Simulation summary

β-H elimination from adsorbed CpRu(CO)2(C2H5) to CpRu(CO)2(C2H4)* + H* on Ru(0001) precovered with 3.1 C₂H₅/nm², 1.59 nm² of surface per periodic cell by r2SCAN+rVV10//rev-vdW-DF2 (remark: the same calculation in rev-vdW-DF2 missed its lab check on clean surfaces' barriers; the barrier may be too high, as the path starts above the reactants' lowest state; any barrier to entering the layer is left out) -> ETS relative to the gas-phase reactant -2.06 eV
elementary step Ir(CH₂CHCH₂)(CO)₃* → Ir(CH₂CCH₂)(CO)₃* + H* on O-covered Ir(111) with 7.4 preadsorbed O atoms per nm², 1.61 nm² of surface per periodic cell by RPBE//rev-vdW-DF2 (remark: the barrier may be far too high, as the path may not begin at the reactant's lowest pose) -> ETS relative to the gas-phase reactant 0.81 eV, ETS(covered) − ETS(clean), both relative to the gas phase 2.08 eV
CoH(PF₃)₄* → Co(PF₃)₄* + H* on Co-precovered, Si-terminated CoSi₂(111) (6.1 Co/nm²), 1.49 nm² of surface per periodic cell by rev-vdW-DF2 (remark: this method missed its lab check on clean surfaces' barriers; the barrier may be far too high, as the path may not begin at the reactant's lowest pose; the program warned about an electronic state; only an estimate, as no saddle converged) -> ETS relative to the gas-phase reactant -0.71 eV
the reaction MoH2Cp2* → MoH2(Cp)* + (Cp)* on Mo(110) by optB88-vdW//rev-vdW-DF2 (remark: the same calculation in rev-vdW-DF2 missed its lab check; it probably has a faster way to split) -> ETS relative to the gas-phase reactant -4.15 eV
reaction Rh(EtCp)(cod)* → Rh(cyclo[C(CHCH3)CHCHCHCH])(cod)* + H* on Rh(211), cod: 1,5-cyclooctadiene by rev-vdW-DF2 (remark: this method missed its lab check) -> ETS relative to the gas-phase reactant -2.74 eV
the reaction SiH3Cl* → SiH2Cl* + H* on Si-terminated tetragonal WSi2(112) precovered with 16.9 F per nm², 1.24 nm² cell by r2SCAN+rVV10//rev-vdW-DF2 (remark: the same calculation in rev-vdW-DF2 missed its lab check on clean surfaces' barriers; the layer has a lower arrangement that the search missed; the barrier may be too high, as the path starts above the reactants' lowest state; the surface itself rearranges; the layer rearranges into a higher form than its reference, and a lower one may exist; may include a further rebuilding of the surface) -> ETS relative to the gas-phase reactant 2.13 eV
Rh(CH₂CHCH₂)(CO)₂* ⟶ Rh(CO)₂* + CH₂CHCH₂* on Al/Rh-terminated RhAl(110) with a C₂H₅ areal density of 4.0 per nm², 1.01 nm² of surface per periodic cell by rev-vdW-DF2 (remark: this method missed its lab check on clean surfaces' barriers; DFT didn't follow the whole path) -> ETS relative to the gas-phase reactant -0.97 eV, ETS(covered) − ETS(clean), both relative to the gas phase 1.45 eV
reaction SiI₃OC(CH₃)(CHC(CH₃)(O))* → acac* + SiI₃* on Ni/Si-terminated NiSi(010) (axes b < a < c), acac: acetylacetonate by optB88-vdW//rev-vdW-DF2 (remark: the same calculation in rev-vdW-DF2 missed its lab check; it probably has a faster way to split; only an estimate, as no saddle converged) -> ETS relative to the gas-phase reactant -2.77 eV